HfZr<sub>3</sub>Co<sub>4</sub>Ni<sub>4</sub>In<sub>4</sub> [P-43m]; SevenNet-l3i5 (machine-learned potential); V/N 15.8 Å³ per atom
IrIn<sub>2</sub>BiO<sub>8</sub> (iridium indium bismuth oxide) [Cmmm]; PBEsol (remark: not the ground state); V/N 12.7 Å³ per atom
Fe<sub>3</sub>WB<sub>4</sub> (iron tungsten boride) [Pc]; r2SCAN; V/N 8.9 Å³ per atom
FeIr<sub>2</sub>Ga<sub>4</sub> intermetallic [C2/m]; HSE06 (remark: doubtful); V/N 15.1 Å³ per atom
V<sub>4</sub>Co<sub>5</sub> intermetallic [I4/mmm]; r2SCAN; V/N 11.3 Å³ per atom
CsRbLi<sub>2</sub>Mo<sub>2</sub>O<sub>8</sub> [P3]; r2SCAN; V/N 18.6 Å³ per atom
MgPo [F-43m]; revTPSS; V/N 37.1 Å³ per atom
Pt3Si [C2/m]; PBEsol; V/N 14.6 Å³ per atom